Within ωB97X-D3(BJ), the gas-phase abstraction Cu(P(CH3)3)(acac) + NH2 → Cu(P(CH2)(CH3)2)(acac) + NH3 (acac: acetylacetonate) is found to have a Hirshfeld partial charge on the Cu atom of the first product of 0.46 e, a distance between the newly bonded N and H atoms in the second product of 1.01 Å, a N–H Mayer bond order in the second product (new bond) of 1.00 and a q_Hirshfeld(N) in product 2 of -0.33 e.